AgNi₃ (Fm3̄m) by PET-OMat-S (machine-learned potential) → energy of formation 0.28 eV/atom
Hg3Sb2 (Pn-3m) by PET-MAD-S 1.6 (machine-learned potential) → energy of formation 0.30 eV/atom
AlP₃N₄ (Imm2) by DFT (LDA) (remark: doubtful: it includes the strain energy of another functional's geometry) → energy of formation -0.20 eV/atom
AlRu₈Ta₃ (R3m) by SevenNet-0 (machine-learned potential) → energy of formation -0.10 eV/atom
GaCuSTe (I2₁2₁2₁) by DFT-PBE → energy of formation -0.37 eV/atom
CdSnO3 (Pnma) by SCAN (remark: doubtful: it includes the strain energy of another functional's geometry) → energy of formation -1.67 eV/atom
Pb₄S₃Te (Cm) by DFT-PBE → energy of formation -0.44 eV/atom
Cd₄S₂SeTe (Pm) by DFT (LDA) (remark: doubtful: it includes the strain energy of another functional's geometry) → energy of formation -0.41 eV/atom
TiTaCoAl5 (P4/mmm) by SevenNet-l3i5 (machine-learned potential) → energy of formation -0.30 eV/atom
AgNaB₂Se₄ (I422) by PET-OMat-S (machine-learned potential) → energy of formation -0.22 eV/atom
rhombohedral BFO (R3c) by optB86b-vdW (remark: doubtful: it includes the strain energy of another functional's geometry) → energy of formation -1.42 eV/atom
CrMoS₄ (P6̄m2) by r2SCAN+rVV10 → energy of formation -0.90 eV/atom
TaSnTe₄ (P6̄m2) by revTPSS (remark: doubtful: it includes the strain energy of another functional's geometry) → energy of formation -0.16 eV/atom
SrPbHf2O6 (I-42m) by MACE-MPA-0 (machine-learned potential) → energy of formation -3.14 eV/atom
AlZr₂N MAX phase by DFT-PBEsol → energy of formation -1.21 eV/atom
Sn₃TeSe₅ (P3m1) by optB88-vdW (remark: doubtful: it includes the strain energy of another functional's geometry) → energy of formation -0.22 eV/atom